Calculated properties

Randomly distributed Si vacancies in cubic CoSi2 (cobalt disilicide) (Fm-3m) (12.1 per 100 lattice sites, i.e. 18% of the Si sublattice, ferromagnetic initialization) was studied in LDA on PBEsol geometries (remark: the lattice partly rebuilt itself on relaxing; a cell changed shape, which a film might not allow; not fully relaxed), where its g(E_F), electronic density of states per atom at the Fermi level equals 0.38 states/(eV atom).